PBE0-D3(BJ) on r2SCAN+rVV10 geometries predicts that one N2 molecule in non-crystalline SiO<sub>2</sub> (at the migration bottleneck of one glass model, inside a ring with 9 Si and 9 O members, centred 2.23 Å from the nearest atom before gas insertion, tightest contact 2.60 Å from guest N to host O) (remark: not checked against measurements; a learned potential made the glass) has an energy barrier for permeation from the gas phase to the highest saddle point on the most favourable path through the glass of 0.91 eV and an E<sub>a</sub> for diffusion (highest transition state on the easiest route through the glass vs. the most stable site) of 1.23 eV.
rev-vdW-DF2//r2SCAN+rVV10 predicts that the reaction O-H* + Ru(tmm)(CO)3 → O-Ru(CO)3(tmm·H)* (Ru(tmm)(CO)3 = tricarbonyl(trimethylenemethane)ruthenium) at a full inhibitor layer of bis(dimethylamino)dimethylsilane (bound by SiMe2(NMe2)2 + H* → SiC4H12N* + C2H7N; 2.3 per nm²), less one molecule per cell, on hydroxylated ZrO<sub>2</sub>(-111) in the monoclinic phase, with 4.5 bridging OH/nm² (cell footprint 1.33 nm²) (remark: not checked against measurements) has an apparent activation energy relative to the separated reactants of 0.49 eV, an activation barrier from the adsorbed state of 1.28 eV, an inhibitor-induced shift in transition-state energy (inhibited minus uninhibited surface, each at its best site) of 0.10 eV and an E(adsorbed products) − E(separated reactants) of -0.09 eV.
TASK gives an N dangling bond (backed by three Al) with O in place of the N near the interface of Al2O3 on Al0.25Ga0.75N(0001) (1.3 Å into the Al<sub>0.25</sub>Ga<sub>0.75</sub>N from its (000-1) nitrogen-face interface with Al<sub>2</sub>O<sub>3</sub> (interface 2)) (remark: one site in one model; shallow levels aren't counted) a q(E<sub>F</sub> = E<sub>VBM</sub>), Al<sub>0.25</sub>Ga<sub>0.75</sub>N of 1 e and a stable charge q at the Al<sub>0.25</sub>Ga<sub>0.75</sub>N conduction-band edge Fermi level position of 0.00 e.
HISS predicts that an O vacancy near the SiO<sub>2</sub>/Si<sub>0.75</sub>Ge<sub>0.25</sub>(001) interface, with Si<sub>0.75</sub>Ge<sub>0.25</sub> strained to Si (at a depth of 2.1 Å in amorphous SiO<sub>2</sub> from interface 2, 2-fold coordinated by Si) (remark: one site in one model; one charge is only metastable; the same calculation in HSE06 missed its lab check) has a +2/+1 trap level above the Si<sub>0.75</sub>Ge<sub>0.25</sub> valence band edge of -0.51 eV, a +2/0 trap level above the Si<sub>0.75</sub>Ge<sub>0.25</sub> valence band edge of -1.27 eV and a +1/0 trap level above the Si<sub>0.75</sub>Ge<sub>0.25</sub> valence band edge of -2.03 eV.
optB86b-vdW predicts that a 4-layer stack of MoS2 in AbA CaC AbA BcB stacking (sites lettered from the bottom, anions in capitals) (remark: not checked against measurements) has a unit-cell parameter frozen at the single-layer value of 3.161 Å, an interlayer binding energy per interface of 25.21 meV/Å², a ΔV (top vacuum − bottom vacuum) of -59.6 mV and an out-of-plane 2D polarization (positive upward) of -0.528 pC/m.
DD-RSH-CAM gives an Y atom occupying a Hf lattice site in HfZrO<sub>4</sub> (space group Cmmm) (remark: a lower state may be missing; this method missed its lab check on levels) a no-phonon line energy for electron trapping by the defect in charge state 0 of 5.11 eV, a reorganisation energy λ for electron capture by a centre of charge 0 of 1.63 eV, an average phonon energy ⟨ħω⟩ for electron trapping at a defect of charge 0 of 49 meV, a lower bound on the Huang–Rhys factor S for electron capture in charge state 0 of 33.0, a configuration-coordinate crossing-point barrier for electron capture by the 0 charge state of 1.87 eV and a peak photon energy emitted if electron capture by the 0 charge state is radiative of 3.48 eV.
LAK on r2SCAN geometries gives an O vacancy holding one H (charge 0; as H on metal; the missing O was bonded to 2 Ga and 1 Zn; nearest metals Ga at 1.7 Å, Ga at 1.8 Å, Zn at 2.0 Å, Ga at 3.5 Å and Zn at 3.6 Å) in a-InGaZnO (In:Ga:Zn = 1:3:2) (remark: not checked against measurements; a learned potential made the glass; this form is never the stable one in HSE06) an rms EPR linewidth ΔB<sub>rms</sub> (whole pattern, In, Ga and H hyperfine structure) of 121.6 mT, a standard deviation of the full EPR spectrum due to In, Ga and H hyperfine splittings excluding the largest-contributing nucleus of 9.3 mT and a participation ratio P of the spin distribution (~170-atom cell, whole cell = 1) of 0.027.
CCSD(T)//ωB97X-D3(BJ) gives the vapor-phase elimination of atomic F from AuF<sub>2</sub> to give AuF (remark: not checked against measurements; includes a large, rough spin-orbit shift) a ΔE<sub>diss</sub>(0 K) of 2.85 eV.
DFT (LDA) gives Ruddlesden-Popper-type Sr<sub>5</sub>Ti<sub>4</sub>O<sub>13</sub> (stress-free, space group Ccce, the ideal Ruddlesden-Popper cell's axes a ≤ b) (remark: the same calculation in r2SCAN+rVV10 missed its lab check; functionals disagree on whether it's polar; the soft mode is very sensitive to the pseudopotentials) a soft-mode frequency along the a axis of 61 cm-1, a soft-mode frequency ω<sub>s</sub> in the b direction of 61 cm-1, a c-axis soft-mode frequency of 180 cm-1, a soft-mode fraction of the ionic dielectric tensor component ε<sub>ion</sub>,aa of 0.18, a fractional soft-mode contribution to ε<sub>ion</sub> along b of 0.18 and a Δε<sub>soft</sub>/ε<sub>ion</sub> along c of 0.16.
DFT (r2SCAN) gives a free-standing 1.28 nm diameter [010] nanowire of NiSi (space group Pnma) (36 atoms per repeat, as Ni18Si18, 300 K, current along the wire) (remark: not checked against measurements) a G<sub>ball</sub> (ΔE<sub>F</sub> = -0.2 eV) of 8.73 G₀, a G<sub>ball</sub> (ΔE<sub>F</sub> = -0.1 eV) of 7.92 G₀, a G<sub>ball</sub> (ΔE<sub>F</sub> = +0.1 eV) of 7.40 G₀ and a G<sub>ball</sub> (ΔE<sub>F</sub> = +0.2 eV) of 7.39 G₀.
binary-encounter-Bethe (BEB) theory on Hartree-Fock orbitals with an ωB97M-V threshold predicts that gaseous SiCl2(NHMe2) (name: dichloro(dimethylamine)silicon) (remark: not checked against measurements) has an electron collisional ionisation rate coefficient in a Maxwellian plasma with kT_e = 2 eV of 6.6e-16 m³/s, an electron collisional ionisation rate coefficient in a Maxwellian plasma with kT_e = 3 eV of 4.4e-15 m³/s, an electron collisional ionisation rate coefficient in a Maxwellian plasma with kT_e = 5 eV of 2.6e-14 m³/s and an electron collisional ionisation rate coefficient in a Maxwellian plasma with kT_e = 10 eV of 1.3e-13 m³/s.
r2SCAN-D4//ωB97X-D3(BJ) gives gaseous Ru(MeCp)2 (name: bis(methylcyclopentadienyl)ruthenium) (remark: an electronic state is unsure) a vertical ionization potential of 7.03 eV.
optB88-vdW//rev-vdW-DF2 gives SiH<sub>3</sub>SiH<sub>2</sub>SiH<sub>2</sub>* on the Ni-terminated δ-Ni<sub>2</sub>Si(100) surface (axes b < a < c) (remark: the same calculation in rev-vdW-DF2 missed its lab check; an adsorbate has partly split) an E<sub>f</sub> (vs. SiH<sub>4</sub>(g), H<sub>2</sub>(g)) of -3.29 eV.
transition-state theory on rev-vdW-DF2//r2SCAN+rVV10 predicts that the reaction O-H* + HfCp2Me2 → O-Hf(C5H5)2Me* + CH4 (HfCp2Me2 = bis(cyclopentadienyl)dimethylhafnium) at a full inhibitor layer of aniline (bound by aniline + OH* → C6H6N* + H2O; 4.2 per nm²), less one molecule per cell, on a-HfO<sub>2</sub> with an OH site density of 6.7 sites/nm² (1.19 nm² supercell, gas pressure 10 Pa) (remark: not checked against measurements; one patch of a glass that a learned potential made; with estimated vibrations) has a log10 of the rate constant from the adsorbed state in s⁻¹ at 250 °C of -8.1.
hybrid DFT (HSE06) predicts that monoclinic Hf<sub>0.5</sub>Zr<sub>0.5</sub>O<sub>2</sub>, space group P21/c, with Sc on 3.12% and P on 3.12% of cation sites (σ = 0, single SQS configuration, Hf<sub>15</sub>Zr<sub>15</sub>ScPO<sub>64</sub>) (remark: not checked against measurements) has a mean optical dielectric constant of 4.32.
rev-vdW-DF2 gives CH<sub>3</sub>CHCH<sub>2</sub>* → CH<sub>3</sub>CCH<sub>2</sub>* + H* on N/Ti-terminated TiN(100) a carbon-hydrogen distance in the activated complex (bond being broken) of 1.53 Å, an imaginary frequency of the transition state (magnitude, rigid slab) of 955 cm-1, a q<sub>ads</sub>(TS), net Bader charge of -0.18 e and a ΔZPE‡ (forward) of -0.15 eV.